Simulation summary

Calculations on ZnSe with GGA-PBE (remark: doubtful) yield a static permittivity of 10.8. In experiments on ZnSe (F-43m), the static permittivity is 9.2 (zincblende).
Calculations on ordered BeSe$_{0.75}$S$_{0.25}$ (No. 215) with PBE+D3(BJ) yield a mean electronic relative permittivity of 5.831.
Calculations on ordered Sc$_{0.75}$In$_{0.25}$N (No. 166) (+3.6% [1-100] uniaxial strain) with GGA-PBEsol yield a computed smallest direct gap of 1.500 eV.
With GGA-PBE, we obtain for MnS$_2$ (No. 58) (+1.5% biaxial strain parallel to (001)) a longest distance from S to its first shell of neighbours of 2.416 Å and a strain normal to the (001) plane of -0.672 %.
Calculations on Co$_2$NiSi$_6$ (No. 71) with PW91 yield a volume of 13.1 Å³/atom.
Calculations on Ag$_2$CuSn (No. 156) (under an applied pressure of 8 GPa) with LDA yield a density of states within about 0.4 eV of the Fermi level of 0.334 states/eV per atom.
With GGA-PBE, we obtain for tetragonal BaNi2As2 (I4/mmm) (-1.2% uniaxial strain along [110]) a density of states within about 0.2 eV of the Fermi level of 0.758 states/eV per atom.
With r²SCAN, we obtain for NbMoO$_5$ (No. 38) (-1.5% [001] uniaxial strain) a net moment of 0.13 μB/atom.